Computed values

| compound | case | method | remark | result |
|---|---|---|---|---|
| Ru(0001) (clean surface) | bis(ethylcyclopentadienyl)ruthenium adsorbed on a full inhibitor layer of 1-octanethiol (bound by OctSH → C8H17S* + ½ H2; 5.7 per nm²), A = 1.57 nm² per cell | r²SCAN+rVV10 | - | minimum distance between hydrogen atoms of the molecule and hydrogen atoms of the inhibitors 2.23 Å; vertical position of the precursor's Ru atom relative to the topmost non-hydrogen atom of the unperturbed layer, positive above 3.6 Å; net Bader charge of the adsorbed molecule 0.01 e |
| W(110) (clean surface) | dichlorobis(cyclopentadienyl)hafnium adsorbed on a full inhibitor layer of aniline (bound by aniline → C6H6N* + ½ H2; 2.7 per nm²), A = 1.48 nm² per cell | r²SCAN+rVV10 | - | minimum distance between hydrogen atoms of the molecule and hydrogen atoms of the inhibitors 2.06 Å; vertical position of the precursor's Hf atom relative to the topmost non-hydrogen atom of the unperturbed layer, positive above 1.6 Å; net Bader charge of the adsorbed molecule -0.01 e |
| Cu(111) (clean surface) | bis(cyclopentadienyl)dimethylhafnium adsorbed on a full inhibitor layer of acetic acid (bound by AcOH → C2H3O2* + ½ H2; 6.7 per nm²), A = 1.48 nm² per cell | r²SCAN+rVV10 | - | minimum distance between hydrogen atoms of the molecule and hydrogen atoms of the inhibitors 2.21 Å; vertical position of the precursor's Hf atom relative to the topmost non-hydrogen atom of the unperturbed layer, positive above 4.3 Å; net Bader charge of the adsorbed molecule 0.00 e |
| non-crystalline HfO2 with 6.7 surface OH groups per square nanometer | tetrakis(dimethylamido)hafnium adsorbed on a full inhibitor layer of isopropanol (bound by iPrOH + OH* → C3H7O* + H2O; 5.0 per nm²), A = 1.19 nm² per cell | r²SCAN+rVV10 | one patch of a glass that a learned potential made | minimum distance between hydrogen atoms of the molecule and hydrogen atoms of the inhibitors 2.12 Å; vertical position of the precursor's Hf atom relative to the topmost non-hydrogen atom of the unperturbed layer, positive above 1.8 Å; net Bader charge of the adsorbed molecule 0.01 e |
| amorphous SiO2 with 4.1 OH per nm² | trihydrido(trimethylamine)aluminium adsorbed on a full inhibitor layer of (dimethylamino)trimethylsilane (bound by SiMe3(NMe2) + H* → SiC3H9* + C2H7N; 2.8 per nm²), 1.45 nm² cell | r²SCAN+rVV10 | one patch of a glass that a learned potential made; the slab has a lower form | minimum distance between hydrogen atoms of the molecule and hydrogen atoms of the inhibitors 2.33 Å; vertical position of the precursor's Al atom relative to the topmost non-hydrogen atom of the unperturbed layer, positive above 1.9 Å; net Bader charge of the adsorbed molecule 0.01 e |